r²SCAN gives the (311) surface of Hf2GaAl (P4/mmm) a work function of 3.77 eV.

the study of a defect (r2SCAN, against HSE06's band edges) gives interstitial H in MgHfN2 (I41/amd) a defect's formation energy in mid-gap, under the growth that favours it of 0.93 eV.

HSE06 gives Zn<sub>8</sub>In<sub>7</sub>AlS<sub>16</sub>Cl<sub>8</sub> (No. 3) a formation energy of -0.96 eV/atom.

r2SCAN+rVV10 gives Ba<sub>2</sub>La<sub>14</sub>Al<sub>4</sub>O<sub>5</sub>Te<sub>2</sub> (No. 139) a computed band gap of 0.00 eV.

r²SCAN predicts that La<sub>15</sub>Al<sub>16</sub>O<sub>48</sub> (No. 155) has a bulk modulus of 198 GPa.

r²SCAN gives ScNi4Ge (F-43m) a lowest optical vibration at Γ of -48 cm⁻¹ and a highest vibration at Γ, without the longitudinal shift of 385 cm⁻¹.

HSE06+D3 predicts that a V<sub>O</sub> (q = 0) center in P<sub>2</sub>O<sub>3</sub> (No. 4) has an energy of a vacancy of the most electronegative element of 2.80 eV and a change of the net moment by a vacancy of 0.00 μB.

r2SCAN+U predicts that Ti<sub>5</sub>GeO<sub>12</sub> (No. 119) has a bulk modulus of 199 GPa.

r²SCAN gives a H<sub>i</sub> center in Ni<sub>2</sub>RhCu (No. 123) a binding energy of one added H atom of -0.12 eV, a volume that one added H atom takes up of 2.4 Å³, a change of the cell's net moment with one H atom added of -0.45 μB and a net moment lost on adding one H atom of 0.45 μB.

r2SCAN+rVV10 predicts that Fe<sub>2</sub>AsP<sub>3</sub> (No. 6) has a formation energy of -0.37 eV/atom.

r2SCAN+rVV10 gives RbIr4In6 (P-6m2) a formation energy of -0.12 eV/atom.

r²SCAN gives a (110) slab of Sc<sub>2</sub>MnRh (No. 225) a surface energy of 1.37 J/m2.

r²SCAN gives ZrRhAs (No. 62) a formation energy of -1.17 eV/atom.

r2SCAN+U+rVV10 predicts that CuGa<sub>2</sub>Si<sub>4</sub>O<sub>12</sub> (No. 5) has a volume of 11.6 Å³/atom.

r2SCAN+rVV10 gives BiReO<sub>5</sub> (No. 2) a density of 6.79 g/cm³ and a cohesive energy of 5.13 eV/atom.

r²SCAN gives BaY<sub>5</sub>Sb<sub>2</sub>Te<sub>4</sub> (No. 123) a net magnetic moment of 0.00 μB/atom.

HSE06 gives SrLaAlGeO6 (F-43m) a computed band gap of 5.19 eV.

HSE06 gives Sn2Se3S (Pmmn) a computed least direct gap of 1.17 eV.

r2SCAN+rVV10 predicts that a (0001) slab of CsPa<sub>3</sub>O<sub>2</sub>N<sub>4</sub> (No. 164) has a work function of 1.70 eV.

r²SCAN predicts that the (001) surface of Ba2V2O7 (P-1) has a surface energy of 0.44 J/m2.

r2SCAN+rVV10 predicts that InAl<sub>11</sub>Sb<sub>12</sub> (No. 31) has a net magnetic moment of 0.00 μB/atom.

r2SCAN+rVV10 predicts that Nb<sub>2</sub>Mo<sub>2</sub>O<sub>11</sub> (No. 44) has a formation energy of -2.45 eV/atom.

r²SCAN predicts that the (0001) surface of Zr13Hg6N8 (R-3m) has a surface energy of 0.84 J/m2.

r2SCAN+rVV10 predicts that In<sub>7</sub>As<sub>5</sub>Te<sub>3</sub> (No. 156) has a density of 5.66 g/cm³, an energy above competing phases of 23 meV/atom and a cohesive energy of 3.11 eV/atom.

r2SCANh predicts that Mg11InSe4S8 (P1) has a volume of 24.1 Å³/atom.

r²SCAN gives the (010) surface of K3Sr2Ca2Bi3F20 (Cmm2) an ionization energy of 7.08 eV.

r2SCAN+rVV10 gives HgBe<sub>3</sub>I<sub>6</sub> (No. 148) a bulk modulus of 11 GPa.

r²SCAN predicts that ScGa<sub>2</sub>Al<sub>3</sub> (No. 123) has a net magnetic moment of 0.00 μB/atom.

r²SCAN predicts that a (10-12) slab of FeTa<sub>2</sub>N<sub>3</sub> (No. 194) has a work function of 4.57 eV.

r2SCAN+rVV10 gives ZnIn<sub>2</sub>As<sub>2</sub>Te (No. 156) a density of 5.62 g/cm³ and a cohesive energy of 3.01 eV/atom.

HSE06 gives In<sub>2</sub>Al<sub>2</sub>TeS<sub>5</sub> (No. 144) a formation energy of -0.87 eV/atom.

r²SCAN gives a (001) slab of La<sub>4</sub>MgAl<sub>2</sub>O<sub>10</sub> (No. 139) a surface energy of 1.02 J/m2.